Calculated properties

Formula  Space group  System  Method  Ionization potential [eV]
Zn5SeS4  I-4m2  (001) surface, ending in half a plane of Zn over S, Zn, S, Zn, S, Zn and S, from the bulk band edges  HSE06 hybrid DFT  6.08
SiTe2  Ibam  (100) surface, ending in Te over Si, from the bulk band edges  r2SCAN+rVV10  5.15
KBaPO4  Pnma  (100) surface, ending in Ba over O, from the bulk band edges  HSE06 hybrid DFT  5.03
(310) MgFe2O4 surface  Fd-3m  terminated by a half layer of FeO2 over O, from the bulk band edges  r2SCAN+U  6.25
(010) GeV2O4F2 surface  Pnma  terminated by F over VO, from the bulk band edges  r2SCAN+U  7.02
(0001) Ba3Bi2Te2S4 surface  R-3m  terminated by Te over Bi, from the bulk band edges  HSE06 hybrid DFT  5.69
(001) α-Y2Si2O7 surface  P-1  terminated by O over O, O and Si, from the bulk band edges  HSE06 hybrid DFT  8.06
(101) Ag2ZnFeF7 weberite surface  -  terminated by 2 F over F, from the bulk band edges  r2SCAN+U  6.49
SrSe2O5  P-1  (001) surface, ending in O over Se, from the bulk band edges  r2SCAN meta-GGA  6.91
Sr2Cr3O8  P-1  (001) surface, ending in Sr over 4 O, from the bulk band edges  r2SCAN+U  1.97
(110) Hg3BeS4 surface  I-42m  terminated by HgBeS2 over S, from the bulk band edges  HSE06 hybrid DFT  6.28
(102) Ba3BPS7 surface  Pnma  terminated by 2 S over Ba2S2, from the bulk band edges  r2SCAN+rVV10  5.02